Crystal; Space group; System; Method; Result
Zr2AuB2; Cmmm; (110) surface, 9.1 Å film; r2SCAN+SOC; density of states within about 0.2 eV of the Fermi level 0.562 states/eV per atom
CrP2; -; (100) slab, approximately 7 Å thick; PBEsol+SOC; density of states within about 0.2 eV of the Fermi level 0.571 states/eV per atom
orthorhombic IrIn2O6; Pnnm, No. 58; (001) face, t_film = 17.4 Å; TASK; density of states within about 0.2 eV of the Fermi level 0.533 states/eV per atom
orthorhombic MoPd2; Cmcm, No. 63; -; r2SCAN+SOC; density of states within about 0.2 eV of the Fermi level 0.531 states/eV per atom
tetragonal Ta4FeRh; P4/mcc, No. 124; (101) face, t_film = 7.8 Å; HSE06; density of states within about 0.2 eV of the Fermi level 0.715 states/eV per atom
Sc3S2; R-3c; (0001) surface, 11.7 Å film; PBEsol; density of states within about 0.2 eV of the Fermi level 0.939 states/eV per atom
monoclinic PtNi2Ag3O6; C2/m, No. 12; (010) face, t_film = 13.5 Å; r2SCAN+rVV10; "density of states within about 0.2 eV of the Fermi level 0.363 states/eV per atom; spin polarisation near the Fermi level 69.98 %; largest spin moment on one atom 1.466 μB"
orthorhombic Ti2Sn; Cmcm, No. 63; -; r2SCAN+D3(BJ); density of states within about 0.2 eV of the Fermi level 1.082 states/eV per atom
tetragonal Zr2CoNiSb2; I-42d, No. 122; (110) face, t_film = 8.5 Å; r2SCAN+rVV10; density of states within about 0.2 eV of the Fermi level 0.507 states/eV per atom
orthorhombic VRh2Pt; Ama2, No. 40; -; HISS; density of states within about 0.2 eV of the Fermi level 0.532 states/eV per atom
orthorhombic TaSi2C3; Cmc2_1, No. 36; (110) face, t_film = 14.7 Å; PBEsol; density of states within about 0.2 eV of the Fermi level 0.327 states/eV per atom
hexagonal Mg3PtGa3Ge2; P-62m, No. 189; -; PBEsol; density of states within about 0.2 eV of the Fermi level 0.172 states/eV per atom
trigonal Sr6Pt2Au; P-31m, No. 162; (11-20) face, t_film = 3.7 Å; PBEsol; density of states within about 0.2 eV of the Fermi level 0.678 states/eV per atom
rhombohedral Ti6GaC; R-3, No. 148; -; HISS; density of states within about 0.2 eV of the Fermi level 0.494 states/eV per atom
hexagonal ZrCr6Ge6; P6/mmm, No. 191; (10-11) face, t_film = 3.8 Å; r2SCAN+rVV10; density of states within about 0.2 eV of the Fermi level 0.468 states/eV per atom
Mg3La4Y; P4/mmm; -; HSE06; density of states within about 0.2 eV of the Fermi level 1.016 states/eV per atom
hexagonal TaRu5; P-62m, No. 189; (10-10) face, t_film = 12.3 Å; PBEsol; density of states within about 0.2 eV of the Fermi level 1.125 states/eV per atom
rhombohedral Co3Pd2Ni3; R3m, No. 160; (11-20) face, t_film = 6.4 Å; PBEsol; "density of states within about 0.2 eV of the Fermi level 1.322 states/eV per atom; spin polarisation near the Fermi level -68.59 %; largest spin moment on one atom 1.964 μB"
tetragonal Ti2W2CN; I-4m2, No. 119; -; r2SCAN; density of states within about 0.2 eV of the Fermi level 0.689 states/eV per atom
monoclinic LaY5Sb6; C2/m, No. 12; (010) face, t_film = 6.5 Å; r2SCAN+rVV10; density of states within about 0.2 eV of the Fermi level 0.461 states/eV per atom
tetragonal YNb2Ru3; P4/mmm, No. 123; (110) face, t_film = 6.7 Å; r2SCAN; density of states within about 0.2 eV of the Fermi level 0.843 states/eV per atom
Hf2As; P-62m; (10-10) surface, 12.5 Å film; r2SCAN; density of states within about 0.2 eV of the Fermi level 0.616 states/eV per atom
Sc2Au3Ag; -; (110) slab, ca. 12 Å thick, outermost silver exchanged for copper; r2SCAN; density of states within about 0.2 eV of the Fermi level 0.529 states/eV per atom
tetragonal MgW4Ir5; P4/mmm, No. 123; (110) face, t_film = 7.9 Å; rev-vdW-DF2; density of states within about 0.2 eV of the Fermi level 0.903 states/eV per atom